[r2SCAN] Tl₂TiO₃ (001) [Pnma, #62] (remark: perhaps lowered by a distortion): surface energy = 0.26 J/m²
[HSE06] HfTeO₅ [C2/c, #15]: calculated band gap = 3.96 eV
[r2SCAN+rVV10] Sc₂BiTe [P6₃/mmc, #194]: calculated band gap = 0.00 eV
[r2SCAN+rVV10] Ag2ZnSiS4 [I-4]: static permittivity = 8.4
[r2SCAN+rVV10] Ag2SiS3 [Cc]: volume = 20.2 Å³ per atom
[r2SCAN] Co2Ni4Cu [I4/mmm]: volume = 10.7 Å³ per atom
[r2SCAN+rVV10] CuInSiTe₄ [I-4, #82]: shear modulus = 18 GPa, Young's modulus = 46 GPa
[revTPSS] NiAs-type titanium monoantimonide: density = 6.46 g/cm³, states at Fermi level = 0.91 per eV per atom
[r2SCAN] TiNb₃S₆ [P6₃22, #182]: energy of formation = -1.47 eV per atom
[r2SCAN+rVV10] LuBiSe₂ [R-3m, #166]: energy of formation = -1.26 eV per atom
[the bands' velocities (r2SCAN, with PBEsol's spin-orbit correction)] Y₂Ir₂Ge [C2/c, #15]: plasma energy in r2SCAN, with any correction for spin-orbit coupling = 2.25 eV
[r2SCAN] Cu4O3 [I41/amd]: energy of formation = -0.65 eV per atom
[HSE06+D3] Sr5Ti2N6 [C2/c]: calculated band gap = 2.83 eV
[the Bethe-Salpeter equation for an X-ray absorption spectrum (on r2SCAN's bands)] LiCuO [I4/mmm, #139]: cross-section at the first peak of the O K edge by the Bethe-Salpeter equation = 2.17 Mb
[r2SCAN] BaAl₁₂O₁₉ [P6₃mc, #186]: free path beyond which half of the heat is carried at 300 K by the Boltzmann equation in r2SCAN = 42.9 nm, share of the heat-carrying phonons' scattering that is by four-phonon collisions at 300 K by the Boltzmann equation in r2SCAN = 2.6 %
[PBEsol, harmonic] monoclinic indium germanate: lowest optical phonon at Γ (negative if imaginary) by PBEsol = -66 cm⁻¹, highest phonon at Γ without the LO shift by PBEsol = 978 cm⁻¹, lowest phonon among the waves that double the cell (negative if imaginary) by PBEsol = -75 cm⁻¹, most imaginary phonon (negative, or 0 if there is none) by PBEsol = -75 cm⁻¹, top of the phonon spectrum by PBEsol = 1020 cm⁻¹